Q: What does DFT (PBE) give for Nb4AsP3 (C2)?
A: The shortest Nb–neighbor distance in the first coordination shell is 2.532 angstrom and the longest Nb bond length in the first coordination shell is 2.597 angstrom.

Q: What does PBE+U give for Mg4Ni6SbO12 (P1)?
A: The calculated lowest unoccupied minus highest occupied band energy on the Brillouin-zone sampling grid (can exceed the band gap, 0 if smaller than 0.1 eV) is 0.41 eV.

Task: estimate the DFT (PBEsol) result for La2RuAlO6 (I4/m) (+1.5% biaxial strain in the (001) plane).
Answer: net magnetization 0.1 μB per atom

Task: estimate the DFT (PBEsol) result for Nb2TiVO8 (niobium titanium vanadium oxide) (Cm) (-2.4% biaxial strain parallel to (001)).
Answer: atomic volume 12 A^3/atom

Q: What does DFT (PBE) give for Nb2CN (C2/m) (remark: doubtful)?
A: The electronic density of states near the Fermi level (within about 0.4 eV) is 0.433 states/eV per atom.

Task: estimate the GFN1-xTB (tight binding) result for rutile (titania) (+1.5% biaxial strain parallel to (001)).
Answer: me* 1.18 m_e
Experimentally, unstrained TiO2 (anatase, I41/amd) has an electron mass of 1 m_e (single crystal).

Q: What does PET-OMat-S (machine-learned potential) give for SrZrTe3 (strontium zirconium telluride) (P63/mmc) (remark: without LO-TO splitting)?
A: The highest optical phonon frequency at Γ is 223 cm⁻¹.

Q: What does DFT-LDA give for a sheet of WTeSe (+0.75% biaxial strain in its plane)?
A: The ionisation energy is 5.1 eV.

Q: What does DFT (PBE) give for CoPd intermetallic (Pm-3m)?
A: The electronic density of states near the Fermi level (within about 0.2 eV) is 1.609 states/eV per atom, the mean Fermi velocity ⟨vF⟩ is 2.396 10⁵ m/s, the spin polarisation in the vicinity of the Fermi level is -87.82 % and the largest single-site spin moment (m_max) is 1.980 μ_B.
In experiments on CoPd (phase not stated), the ordered moment is 2 μB (for Co, neutron diffraction).

Q: What does PBE+D3(BJ) give for Bi4S3Te3 (R3m) (+4.5% biaxial strain parallel to (001))?
A: The atomic volume is 30 A^3/atom.

Task: estimate the r2SCAN meta-GGA result for fcc nickel.
Answer: net magnetization 0.7 μB per atom
In experiments on Ni (Fm-3m), the saturation moment per atom is 0.616 μB (near 0 K).

Task: estimate the PET-OMat-S (machine-learned potential) result for RuTiSi4 (ruthenium titanium silicide) (R-3m).
Answer: lowest Γ-point phonon frequency excluding acoustic modes (imaginary reported as negative) 139.5 cm⁻¹

Q: What does vdW-DF-cx give for CoNiSn8 intermetallic (C222)?
A: The electronic density of states near the Fermi level (within about 0.2 eV) is 0.526 states/eV per atom.

Q: What does PET-OMat-S (machine-learned potential) give for B2 ZnTi (Pm-3m)?
A: The VRH shear modulus G is 50.67 GPa, the E_Hill is 132.0 GPa, the elastic constant C11 is 136.9 GPa, the elastic constant C12 is 98.65 GPa, the elastic constant C44 is 94.89 GPa and the Poisson's ratio (Voigt–Reuss–Hill average) is 0.302.

Q: What does DFT (PBEsol) give for zinc metavanadate (C2) (+0.75% biaxial strain parallel to (001)) (remark: doubtful)?
A: The me* is 3.82 m_e.

Q: What does DFT (PBEsol) give for CoNi2Sn6 (I4/mmm)?
A: The lattice constant a is 4.359 angstrom, the unit cell dimension c is 18.50 angstrom, the density is 8.394 g/cm3, the mean NN distance is 2.660 angstrom, the shortest Sn–neighbor distance in the first coordination shell is 2.656 angstrom and the longest Sn bond length in the first coordination shell is 3.107 angstrom.